{"compound": "tetragonal BiSr2F2(101)", "space_group": "No. 139", "system": "7.8 Å film", "method": "GGA-PBEsol", "N(E) within ~0.2 eV of E_F [states/eV per atom]": 0.267}
{"compound": "tetragonal ZnPdLaGe2(100)", "space_group": "No. 119", "system": "8.4 Å film", "method": "r²SCAN", "N(E) within ~0.2 eV of E_F [states/eV per atom]": 0.442}
{"compound": "orthorhombic InSc2N(001)", "space_group": "No. 63", "system": "11.2 Å film", "method": "r2SCAN+D3(BJ)-ATM", "N(E) within ~0.2 eV of E_F [states/eV per atom]": 0.548}
{"compound": "orthorhombic Pt2Ca2Ge", "space_group": "No. 43", "method": "HSE12s", "N(E) within ~0.2 eV of E_F [states/eV per atom]": 0.305}
{"compound": "Nb2WCN2", "space_group": "P-6m2", "system": "(11-20) surface, 5.9 Å film", "method": "HSE", "N(E) within ~0.2 eV of E_F [states/eV per atom]": 0.336}
{"compound": "SrLa2", "space_group": "I4/mmm", "system": "(110) surface, 5.3 Å film", "method": "GGA-PBEsol", "remark": "doubtful", "N(E) within ~0.2 eV of E_F [states/eV per atom]": 2.250}
{"compound": "rhombohedral Ni2CoFe2(10-11)", "space_group": "No. 166", "system": "4.3 Å film", "method": "r²SCAN", "N(E) within ~0.2 eV of E_F [states/eV per atom]": 0.625, "spin polarisation of the electronic states near the Fermi level [%]": -53.96, "largest on-site spin moment [μB]": 3.130}
{"compound": "TaW5Mo6", "space_group": "Immm", "system": "(001) surface, 13.4 Å film", "method": "GGA-PBEsol", "N(E) within ~0.2 eV of E_F [states/eV per atom]": 0.639}